Calculated properties

Ti₂MnPt₂CuAl₂ [P4̄m2, #115] was studied in HISS, where its density of states within about 0.4 eV of the Fermi level equals 0.127 states/eV per atom.
Within DFT-PBEsol, Sr₂Sn₃O₈(110) [C2/m, #12] (16.7 Å film) is found to have an ionization potential of 5.51 eV.
Within vdW-DF3-opt1, Rh₃Al₄(101̄1) [R3̄m, #166] (10.7 Å film) (remark: doubtful: it includes the strain energy of another functional's geometry) is found to have a surface energy of 2.07 J/m².
Within HSE12s, Rh₂Sn₃(112̄0) [P6₃/mmc, #194] (4.2 Å film) is found to have a density of states within about 0.2 eV of the Fermi level of 0.707 states/eV per atom.
Within DFT-HSE06, a neutral Sn-on-Bi antisite in PbBi₂SnO₆ [R3̄, #148] (40-atom cell) is found to have a calculated gap between filled and empty levels of 0.000 eV.
Within DFT-PBEsol, a neutral Sc-on-Al antisite in YScAlInN₄ [P2/m, #10] (32-atom cell) is found to have a calculated widest gap near the Fermi level of 1.113 eV and a calculated gap between filled and empty levels of 1.113 eV.
Within r2SCAN+D3(BJ), ordered Mg₀.₂Hg₀.₆Zn₀.₂Te(112̄0) [R3m, #160] (6.8 Å film) (remark: doubtful: it includes the strain energy of another functional's geometry) is found to have a surface energy of 0.33 J/m².
The (010) surface of La3Pt2NiZnSn2 [Amm2] (12.9 Å film) was studied in r2SCAN+rVV10, where its surface energy equals 1.24 J/m².
Co at the Pt position (site 1 of 3) in PtPdSi [Pm, #6] (1 in 12) was studied in DFT-PBEsol, where its substitution energy equals 0.60 eV.
Pd5Au2Sb [C2/m] was studied in HSE12s, where its density of states within about 0.4 eV of the Fermi level equals 0.302 states/eV per atom.
The (110) surface of Mn2As2O7 [C2/m] (5.2 Å film) was studied in HSE12 (remark: not the ground state), where its electron affinity equals 3.67 eV.
RbSbTe₂ [R3m, #160] was studied in DFT-PBEsol, where its mean electron mass equals 0.14 electron masses.